Computed values

At the DFT-PBEsol level, cubic TiAgZn$_2$ [No. 225] shows a formation energy of -0.1 eV/atom.
At the hybrid DFT (HSE06) level, orthorhombic Fe$_2$Zn$_2$OSe$_3$ [No. 21] shows a formation energy of -0.8 eV/atom.
According to r²SCAN+SOC, monoclinic ZrSeS [No. 10] (remark: doubtful: it includes the strain energy of another functional's geometry) has a formation energy of -1.7 eV/atom.
According to r²SCAN+rVV10, SrAu2Al3 [P6/mmm] has a formation energy of -0.6 eV/atom.
At the vdW-DF-cx level, tetragonal Hf$_3$Zr$_3$Rh$_4$Cu$_2$ [No. 139] (remark: doubtful: it includes the strain energy of another functional's geometry) shows a formation energy of -0.6 eV/atom.
According to hybrid DFT (HSE06), monoclinic MgZn$_2$SbAs [No. 12] (remark: doubtful: it includes the strain energy of another functional's geometry) has a formation energy of -0.3 eV/atom.
According to MACE-MPA-0 (machine-learned potential), Eu4MgSe2Te3 [R3m] has a formation energy of -1.6 eV/atom.
According to hybrid DFT (HSE06), orthorhombic In$_3$P$_2$Sb [No. 44] (remark: doubtful: it includes the strain energy of another functional's geometry) has a formation energy of -0.3 eV/atom.
According to hybrid DFT (HSE06), rhombohedral AgSn$_2$Sb [No. 160] has a formation energy of 0.2 eV/atom.
According to r²SCAN+D3(BJ), orthorhombic BaRhO$_2$ [No. 63] has a formation energy of -1.9 eV/atom.
According to PET-OMAD-S (machine-learned potential), hexagonal Y$_2$ScAl$_6$ [No. 191] has a formation energy of -0.5 eV/atom.
At the DFT-PBEsol level, K3HfZr2Te6 [Cm] (remark: doubtful: it relaxed to a cell whose proportions differ from the given one's by over 8%) shows a formation energy of -0.9 eV/atom.
In experiments on GeP (C2/m), the formation enthalpy is -21 kJ/mol, or -0.109 eV/atom (298.15 K). According to DFT (LDA), GeP [R3m] (remark: doubtful: it includes the strain energy of another functional's geometry) has a formation energy of 0.0 eV/atom.
At the optB88-vdW level, monoclinic Ag2 S1 Se1 Sn1 Te1 [#9] (remark: doubtful: it includes the strain energy of another functional's geometry) shows a formation energy of -0.2 eV/atom.
According to r²SCAN+D3(BJ)-ATM+SOC, tetragonal LaZnSi [No. 109] has a formation energy of -0.7 eV/atom.
According to SCAN+rVV10, Nb2VAl3 [C2/m] has a formation energy of -0.3 eV/atom.
At the DFT-PBEsol level, tetragonal Li$_2$Be$_2$PBi [No. 99] shows a formation energy of -0.3 eV/atom.
At the TM level, LiMgPtAs [F-43m] shows a formation energy of -0.5 eV/atom.
At the PET-OMAD-S (machine-learned potential) level, rhombohedral LuNaSSe [No. 166] shows a formation energy of -1.4 eV/atom.
At the DFT-PBEsol level, rhombohedral MgZn$_3$S$_2$Se$_2$ [No. 160] shows a formation energy of -0.9 eV/atom.
According to DFT (LDA), orthorhombic SrAl$_2$Te$_4$ [No. 66] (remark: doubtful: it includes the strain energy of another functional's geometry) has a formation energy of -0.8 eV/atom.
According to r²SCAN+rVV10, trigonal HfMoPtS$_6$ [No. 156] has a formation energy of -1.0 eV/atom.
According to r²SCAN+rVV10, In4NP2As [Pm] has a formation energy of -0.2 eV/atom.
At the hybrid DFT (HSE06) level, orthorhombic Ca1 S2 Se1 Te1 Zn3 [#25] shows a formation energy of -1.1 eV/atom.